As measured, SiO2 (amorphous) has an electronic permittivity of 2.1. r²SCAN gives beta-tridymite SiO2 an electronic part of the relative permittivity at the r²SCAN level of 2.01.